Calculated properties

1. Si-O bond hydrolysis of Si(OH)F2-OH with H3PO4 assistance in aqueous medium, 3 further explicit waters, etchant at 1 mol/L, associative path: ωB97M-V/SMD//B3LYP-D4 (remark: this method missed its lab check) electronic part (gas phase) of the Gibbs activation barrier at 25 °C -42.5 kJ mol⁻¹, continuum solvation contribution to the Gibbs energy of activation at 25 °C 18.7 kJ mol⁻¹, zero-point component ΔE_ZPE of the Gibbs activation energy at 25 °C 4.9 kJ mol⁻¹, thermal enthalpy component of the free energy barrier at 25 °C -5.5 kJ mol⁻¹, −TΔS‡ at 25 °C 64.3 kJ mol⁻¹